## rhombohedral Zn2SeTe (R3m, No. 160)
HSE06 results
theoretical electronic band gap: 1.5 eV
experiment: ZnSe0.5Te0.5 (alloy, F-43m): band gap = 2.3 eV